Simulation summary

Ca2VO4 (010) in Pbam, top layer CaO, then O | r2SCAN+U | μ_loc (topmost V atoms) 0.80 μ_B
SrZnTeO5 in C2/c, (001) surface, ending in half a plane of SrZnO over 2 O, from the bulk band edges | HSE06 | E_vac − E_CBM 3.14 eV
Zr(PO4)F in C2/c, O_F | r2SCAN with HSE06 band edges (remark: further charges may be stable) | 0–0 transition energy for electron capture starting from charge state 0 4.63 eV | relaxation energy for electron capture in charge state 0 1.59 eV | average vibrational quantum for electron capture by a centre of charge 0 68 meV | lower-bound Huang-Rhys factor for capture of an electron by the defect with charge 0 23.4 | classical barrier height Eb for radiationless electron capture at defect charge 0 1.46 eV | emission maximum assuming radiative electron capture by a center of charge 0 3.04 eV
Zn3BeTe4 in I-42m, F_Te | r2SCAN+rVV10 with HSE06 band edges | photoluminescence linewidth at room temperature for recombination of a valence-band hole with the defect in charge state 0 0.53 eV
AuIn4S3 (001) in Pmmn, top layer In, then Au | r2SCAN+rVV10 | perpendicular relaxation of the outermost indium atoms away from the slab's central plane -0.74 Å
CaZn2Sb2 in P-3m1, Zn_i, at the chemical potential limit most favorable to the defect | r2SCAN+rVV10 with HSE06 band edges (remark: further charges may be stable) | E_form at the VBM (q = +2) 1.54 eV | E_form at the VBM (q = 0) 1.33 eV
lithium orthogermanate (Li4GeO4) in Cmcm, Fe_Li, on the 8g position, fractional coordinates 0.15, 0.27, 0.25 | r2SCAN with HSE06 band edges | unpaired electron number in the q = +2 state 5 | unpaired electron number in the q = +1 state 4 | unpaired electron number in the q = 0 state 3 | unpaired electron number in the q = -2 state 3
Cu2BeSiS4 in I-42m, V_S | r2SCAN with HSE06 band edges | unpaired electron number in the q = +2 state 0.00 | unpaired electron number in the q = 0 state 0.00 | unpaired electron number in the q = -1 state 1 | unpaired electron number in the q = -2 state 0.00